Computed values

At the G0W0@r2SCAN (with r2SCAN's spin-orbit coupling added) level, Ba4BiAsO (I4mm, tetragonal) shows a calculated direct QP gap (G₀W₀+SOC) of 1.08 eV and a calculated minimum direct gap minus fundamental gap from G0W0 with spin-orbit coupling of 0.00 eV.